Simulation summary

- CaLaRh2P2 (Imm2): DFT-r2SCAN formation enthalpy -1.2 eV atom⁻¹
- rhombohedral AgAu$_{2}$Sb$_{3}$Sn$_{3}$ (R3m): DFT-r2SCAN formation enthalpy 0.0 eV atom⁻¹